DFT results

r2SCAN+rVV10 gives GeSSe (space group P63mc) (on the lattice of SnSSe) a mean nearest-neighbour (NN) spacing of 2.556 Å and a ⟨d_NN⟩ (Ge site, 6-fold coordination) of 2.567 Å.

r2SCAN+D3(BJ) gives C4H4TlI3N2 (space group P-1) (+1.5% strain along [010], no Poisson relaxation) a mean nearest-neighbour (NN) spacing of 1.572 Å, a shortest N nearest-neighbour distance of 1.330 Å and a longest N–X distance (X = first-shell neighbor) of 1.334 Å.

r²SCAN gives AuCu2Te6 (space group P-31m) (cell parameters taken from Pd2AuTe6) a mean nearest-neighbour (NN) spacing of 2.749 Å and a ⟨d_NN⟩ (Cu site, 6-fold coordination) of 2.736 Å.

r²SCAN gives eta-Sn4Au (space group Ccce) (under +6.75% shear between [100] and [010]) a mean nearest-neighbour (NN) spacing of 2.873 Å, a shortest Au nearest-neighbour distance of 2.870 Å and a longest Au–X distance (X = first-shell neighbor) of 2.932 Å.

GGA-PBEsol predicts that U2Ni2In (space group P4/mbm) (+2.4% biaxial strain in the (001) plane, other dimensions held) has a mean nearest-neighbour (NN) spacing of 2.795 Å, a shortest U nearest-neighbour distance of 2.744 Å and a longest U–X distance (X = first-shell neighbor) of 2.810 Å.

r²SCAN predicts that Zn2Hg3Se2Te3 (space group Imm2) (cell parameters taken from Cd3Zn2Se2Te3) has a mean nearest-neighbour (NN) spacing of 2.662 Å and a ⟨d_NN⟩ (Hg site, 4-fold coordination) of 2.789 Å.

r²SCAN gives MAX-phase GaTi2N (+2.25% strain along [0001], no Poisson relaxation) a mean nearest-neighbour (NN) spacing of 2.269 Å, a shortest N nearest-neighbour distance of 2.088 Å and a longest N–X distance (X = first-shell neighbor) of 2.088 Å.

r²SCAN predicts that Y3O2 (space group R-3m) (cell parameters taken from Y3N2) has a mean nearest-neighbour (NN) spacing of 2.462 Å and a ⟨d_NN⟩ (O site, 6-fold coordination) of 2.488 Å.

r²SCAN gives PbCo (space group C2/m) (cell parameters taken from CoSn) a mean nearest-neighbour (NN) spacing of 2.540 Å and a ⟨d_NN⟩ (Pb site, 6-fold coordination) of 2.597 Å.

r²SCAN gives Ga3Co4Ge (space group R-3m) (cell parameters taken from Co4Ga3Sn) a mean nearest-neighbour (NN) spacing of 2.503 Å and a ⟨d_NN⟩ (Ge site, 8-fold coordination) of 2.507 Å.

r²SCAN predicts that Co3HfB2 (space group P6/mmm) (cell parameters taken from VCo3B2) has a mean nearest-neighbour (NN) spacing of 2.109 Å and a ⟨d_NN⟩ (Hf site, 20-fold coordination) of 2.770 Å.

r²SCAN predicts that La5Y3Sb8 (space group R-3m) (+2.25% biaxial strain in the (0001) plane, other dimensions held) has a mean nearest-neighbour (NN) spacing of 3.237 Å, a shortest La nearest-neighbour distance of 3.264 Å and a longest La–X distance (X = first-shell neighbor) of 3.321 Å.

r²SCAN predicts that ZnMg3S2Se2 (space group P3m1) (cell parameters taken from Cd3ZnS2Se2) has a mean nearest-neighbour (NN) spacing of 2.530 Å and a ⟨d_NN⟩ (Mg site, 4-fold coordination) of 2.569 Å.

r²SCAN gives Zr4C2AsSe (space group P-6m2) (cell parameters taken from Ti4C2AsSe) a mean nearest-neighbour (NN) spacing of 2.299 Å and a ⟨d_NN⟩ (Zr site, 3-fold coordination) of 2.210 Å.

GGA-PBEsol predicts that Ni4PtRu2Mn (space group P4/mmm) (cell parameters taken from MnCo2PtNi4) has a mean nearest-neighbour (NN) spacing of 2.491 Å and a ⟨d_NN⟩ (Ru site, 12-fold coordination) of 2.514 Å.

r2SCAN+D3(BJ) predicts that C20H16Br4FeS8Se8 (space group P-1) (-2.4% biaxial strain in the (010) plane, other dimensions held) has a mean nearest-neighbour (NN) spacing of 1.458 Å, a shortest Fe nearest-neighbour distance of 2.338 Å and a longest Fe–X distance (X = first-shell neighbor) of 2.382 Å.

HSE gives beta-TaNO (space group P21/c) (+2.25% shear strain between [001] and [010]) a mean nearest-neighbour (NN) spacing of 2.021 Å, a shortest Ta nearest-neighbour distance of 2.003 Å and a longest Ta–X distance (X = first-shell neighbor) of 2.189 Å.

r²SCAN gives WLuBa2O6 (space group P4/mmm) (+2% strain along [100], no Poisson relaxation) a mean nearest-neighbour (NN) spacing of 2.202 Å, a shortest Ba nearest-neighbour distance of 2.902 Å and a longest Ba–X distance (X = first-shell neighbor) of 3.032 Å.

r²SCAN predicts that BiIn2LuTe4 (space group P2/m) (cell parameters taken from LaIn2BiTe4) has a mean nearest-neighbour (NN) spacing of 3.205 Å and a ⟨d_NN⟩ (Lu site, 6-fold coordination) of 3.108 Å.

r²SCAN gives Cu4Lu (space group I4/m) (cell parameters taken from LuAg4) a mean nearest-neighbour (NN) spacing of 2.609 Å and a ⟨d_NN⟩ (Cu site, 12-fold coordination) of 2.975 Å.

HSE06+D3 predicts that Ge2S3H2 (space group R-3) (+1.5% (0001) biaxial strain, out-of-plane dimension fixed) has a mean nearest-neighbour (NN) spacing of 1.820 Å, a shortest H nearest-neighbour distance of 1.520 Å and a longest H–X distance (X = first-shell neighbor) of 1.527 Å.

r²SCAN gives Hf2S (space group P63/mmc) (under +0.75% shear between [0001] and [11-20]) a mean nearest-neighbour (NN) spacing of 2.620 Å, a shortest Hf nearest-neighbour distance of 2.620 Å and a longest Hf–X distance (X = first-shell neighbor) of 2.635 Å.

r²SCAN gives Hg6SSeTe4 (space group P3m1) (on the lattice of Cd6SSeTe4) a mean nearest-neighbour (NN) spacing of 2.739 Å and a ⟨d_NN⟩ (Hg site, 4-fold coordination) of 2.768 Å.

r²SCAN gives Al2Zr2Sc4SiC (space group I4/mmm) (-3.6% strain along [100], no Poisson relaxation) a mean nearest-neighbour (NN) spacing of 2.422 Å, a shortest Sc nearest-neighbour distance of 2.172 Å and a longest Sc–X distance (X = first-shell neighbor) of 2.437 Å.

GGA-PBEsol predicts that KAg2AsCl6 (space group R3) (on the lattice of KAg2SbCl6) has a mean nearest-neighbour (NN) spacing of 2.527 Å and a ⟨d_NN⟩ (As site, 6-fold coordination) of 2.544 Å.

HSE06+D3 gives BeSe (space group P-3m1) (cell parameters taken from BeS) a mean nearest-neighbour (NN) spacing of 2.146 Å and a ⟨d_NN⟩ (Se site, 4-fold coordination) of 2.178 Å.

r²SCAN gives TaSn2ScO6 (space group P4/mmm) (cell parameters taken from ScPb2TaO6) a mean nearest-neighbour (NN) spacing of 2.143 Å and a ⟨d_NN⟩ (Sn site, 12-fold coordination) of 2.891 Å.

r2SCAN+D3(BJ) gives SnO (space group Pmn21) (+4.5% shear strain between [100] and [001]) a mean nearest-neighbour (NN) spacing of 2.122 Å, a shortest O nearest-neighbour distance of 2.122 Å and a longest O–X distance (X = first-shell neighbor) of 2.139 Å.

r²SCAN predicts that VGe2 (space group P6222) (+2% (0001) biaxial strain, out-of-plane dimension fixed) has a mean nearest-neighbour (NN) spacing of 2.600 Å, a shortest Ge nearest-neighbour distance of 2.599 Å and a longest Ge–X distance (X = first-shell neighbor) of 2.817 Å.

HSE predicts that Ta2O5 (space group C2/m) (under +1.5% shear between [001] and [010]) has a mean nearest-neighbour (NN) spacing of 1.870 Å, a shortest Ta nearest-neighbour distance of 1.847 Å and a longest Ta–X distance (X = first-shell neighbor) of 2.071 Å.

r²SCAN predicts that NiPdIn2 (space group Pmm2) (+1% biaxial strain in the (001) plane, other dimensions held) has a mean nearest-neighbour (NN) spacing of 2.740 Å, a shortest Ni nearest-neighbour distance of 2.678 Å and a longest Ni–X distance (X = first-shell neighbor) of 3.246 Å.

r²SCAN gives GaFeO4 (space group I41md) (+1.6% (001) biaxial strain, out-of-plane dimension fixed) a mean nearest-neighbour (NN) spacing of 1.842 Å, a shortest Ga nearest-neighbour distance of 1.960 Å and a longest Ga–X distance (X = first-shell neighbor) of 1.966 Å.